First-principles data

When Ti6IrN4 (space group Cmcm) is calculated with DFT (r2SCAN), the ΔEf is -1.64 eV atom⁻¹. We ran r²SCAN+rVV10 on FrTlH (space group R-3m) and found that its Fermi-level DOS projected onto Tl 6s orbitals (per eV per Tl atom) is 0.001, its Fermi-level DOS projected onto Tl 6p orbitals (per eV per Tl atom) is 0.18 and its Fermi-level DOS projected onto H 1s orbitals (per eV per H atom) is 0.00. When C26H20O4 (space group P-1) is calculated with r²SCAN + SOC, the spin splitting of the valence band is 0.00 meV, the spin-splitting parameter α of the valence band is 0.00 eV Å, the conduction-band spin splitting is 0.00 meV and the spin-splitting coefficient α for conduction electrons is 0.00 eV Å. When C4H10N2O (space group P21/c) is calculated with r²SCAN+rVV10 shifted to the HSE06 gap, the zero-frequency electronic refractive index is 1.60, the electronic dielectric constant is 2.55, the n(589 nm) is 1.61, the Δn (long-wavelength limit) is 0.102, the birefringence Δn at 589 nm is 0.107 and the V-number is 60. When Cs3AcBi2O6 (space group P-3m1) is calculated with r²SCAN+rVV10 shifted to the HSE06 gap, the zero-frequency electronic refractive index is 1.93, the electronic dielectric constant is 3.74, the n(589 nm) is 1.99, the Δn (long-wavelength limit) is 0.044, the birefringence Δn at 589 nm is 0.055 and the V-number is 21. We ran DFT (r2SCAN) on Cu2CdO4 (space group I41/a) and found that its non-SOC r2SCAN band gap is 0.60 eV. We ran DFT (r2SCAN) on La10Ge3Te3 (space group P-62m) and found that its μ_Ge is -0.06 Bohr magnetons. When Ca3Rh6As5 (space group Pmmn) is calculated with DFT (r2SCAN), the ΔEf is -0.89 eV atom⁻¹. We ran DFT (r2SCAN) on CoGaAsO (space group P4/nmm) and found that its magnitude of CQ(Ga) is 7.33 MHz, its frequency of the uppermost Ga NQR line is 3.66 MHz, its Vzz(As) is -5.30 ×10²¹ V/m², its (Vxx − Vyy)/Vzz at the As site is 0.00, its magnitude of CQ(As) is 39.9 MHz and its frequency of the uppermost As NQR line is 19.9 MHz. When CaLaIn (space group P3m1) is calculated with DFT (r2SCAN), the shortest Ca–In bond length is 3.21 Å, the shortest La–In bond length is 3.22 Å and the shortest Ca–La bond length is 3.57 Å. When Cr2AlB2 MAB phase is calculated with DFT (r2SCAN), the modulus of elasticity in shear is 182 GPa, the Young modulus is 422 GPa, the Poisson coefficient is 0.16, the mass per unit volume is 5.40 g cm⁻³, the K is 206 GPa and the universal elastic anisotropy index is 0.13. We ran r²SCAN+U on Na3VSi4O11·H2O (space group P-1) and found that its energy separation to the next valence band of the same spin is 0.03 eV and its energy separation between the spin-up and spin-down valence-band maxima is 2.24 eV. We ran r²SCAN+rVV10 on K5O2Cl2 (space group C2/m) and found that its atomic volume is 26.3 Å3/atom. When Sr2CoPN (space group P21/m) is calculated with hybrid DFT (HSE06), the calculated Eg^dir is 2.07 eV. When Sc3Rh2Ge4 (space group C2/m) is calculated with DFT (r2SCAN), the unscreened plasma frequency is 2.82 eV, the rms Fermi velocity ⟨v_F²⟩^(1/2) is 2.99 ×10⁵ m/s, the product of resistivity and mean free path is 21.1 ×10⁻¹⁶ Ω m², the lowest plasma frequency ωp is 1.93 eV, the largest intraband plasma frequency is 3.32 eV and the resistivity × MFP along the best axis is 15.5 ×10⁻¹⁶ Ω m². When Sc2NbRu3 (space group Cmmm) is calculated with DFT (r2SCAN), the shortest Nb–Ru bond length is 2.66 Å and the shortest Sc–Ru bond length is 2.76 Å. We ran r²SCAN+U on Co(BF4)F (space group C2/c) and found that its maximum integrated spin magnetization within an atomic sphere is 2.58 Bohr magnetons and its energy difference E_non-AM − EAM between the most stable non-altermagnetic and altermagnetic orders is -0.2 meV per magnetic atom. We ran DFT (r2SCAN) on VPd5Au2 (space group I4/mmm) and found that its Fermi-level DOS projected onto V 3d orbitals (per eV per V atom) is 1.43, its Fermi-level DOS projected onto Pd 4d orbitals (per eV per Pd atom) is 0.38 and its Fermi-level DOS projected onto Au 5d orbitals (per eV per Au atom) is 0.12. We ran DFT (r2SCAN) on Y3AlVS7 (space group P63) and found that its incompressibility is 66 GPa. When Pb8Zn(BO3)6 (space group R-3) is calculated with DFT (r2SCAN), the average QTAIM charge of Pb is 1.40 e, the average QTAIM charge of Zn is 1.44 e, the average QTAIM charge of B is 2.40 e and the average QTAIM charge of O is -1.50 e. We ran r²SCAN+U+rVV10 on TlMnSnBr6 (space group P312) and found that its CBM effective mass is 12.00 m0. When Ni9IrGa2 (space group P4/mmm) is calculated with DFT (r2SCAN), the ΔEf is -0.17 eV atom⁻¹. We ran DFT (r2SCAN) on the 119Sn Mössbauer spectrum of PtCu2Sn8 (space group C2/m) and found that its mean isomer shift δ with respect to CaSnO3 or SnO2 is 2.24 mm/s. We ran hybrid DFT (HSE06) on K3ScTa2O8 (space group P-3m1) and found that its calculated bandgap is 5.84 eV.